Simulation summary

According to r²SCAN+SOC, La incorporated on the Ca sublattice in strontium calcium tantalum oxide Sr2CaTaO6 (P21/c, monoclinic) (1 in every 4 substituted) has a density of states within about 0.4 eV of the Fermi level of 0.886 states/eV per atom. At the GGA-PBEsol level, the (100) facet of As2GaIn4Sb3 (I-4m2, tetragonal) (6.7-Å-thick slab) shows a calculated band gap of 0.00 eV. At the HSE06+D3 level, a nanosheet of scandium thiophosphate (P-1, triclinic) (number of layers: 2) shows a calculated smallest direct gap of 3.091 eV and a hole mass (harmonic mean over directions) of 1.480 m_e. According to HSE, the barium strontium manganese oxide BaSrMnO4 (I4mm, tetragonal) has a calculated widest gap near the Fermi level of 2.110 eV, a calculated gap between filled and empty levels of 2.110 eV and a largest spin moment on one atom of 2.723 μB. At the r²SCAN+SOC level, Ge incorporated on the Si sublattice (site 2 of 3) in lanthanum platinum nickel silicide La2Pt3NiSi4 (C222, orthorhombic) (1 in every 12 substituted) (remark: doubtful: it includes the strain energy of another functional's geometry) shows a substitution energy of 0.45 eV. According to r²SCAN, a neutral Sc vacancy (8-fold site) in intermetallic Sc4IrPt2Zn (R-3m, rhombohedral) (32-atom cell, μi = μi(pure element)) has a defect formation energy of 1.75 eV. At the r²SCAN level, the (11-20) facet of intermetallic ScCuIn (P63/mmc, hexagonal) (6.7-Å-thick slab) (remark: doubtful) shows a density of states within about 0.2 eV of the Fermi level of 0.846 states/eV per atom. According to BEEF-vdW, a neutral Pd antisite on the Sn site in palladium tin germanide Pd5SnGe (P4/mmm, tetragonal) (28-site supercell) has a density of states within about 0.4 eV of the Fermi level of 0.389 states/eV per atom. According to BLYP, CFeGe2MnSc2 (Cm, monoclinic) (remark: doubtful: it includes the strain energy of another functional's geometry) has an energy of formation of -0.48 eV/atom. According to HSE12, CGeSi2 (Cm, monoclinic) has a density of states within about 0.4 eV of the Fermi level of 0.105 states/eV per atom. According to r²SCAN, Sn incorporated on the Al sublattice in manganese aluminum germanide Mn4AlGe (Pmc21, orthorhombic) (1 in every 4 substituted) (remark: doubtful: the result may have an error that comes from the set-up or the analysis) has a mean distance from the doped site to its 12 nearest neighbours of 2.802 Å. At the HSE level, Ag incorporated on the Nb sublattice in niobium(II) sulfide (P3m1, trigonal) (1 in every 18 substituted) shows a substitution energy of 2.02 eV. At the HSE level, the (010) facet of Ag2SSe2Sn (Cmc21, orthorhombic) (7.2-Å-thick slab) shows an ionization energy of 6.06 eV. At the GGA-PBEsol level, Mg incorporated on the In sublattice (site 1 of 3) in intermetallic IrIn6 (P4/mmm, tetragonal) (1 in every 24 substituted) shows a substitution energy of -0.37 eV. At the r²SCAN level, a neutral Sr vacancy in strontium silver oxide SrAgO2 (P4/mmm, tetragonal) (32-site supercell) shows a mean outward shift of the defect site's first shell of neighbours of 0.173 Å and a largest shift of a host atom of 0.193 Å. According to MS0, the (100) facet of zirconium nitride Zr4N5 (I4/m, tetragonal) (7.2-Å-thick slab) has a density of states within about 0.2 eV of the Fermi level of 0.171 states/eV per atom.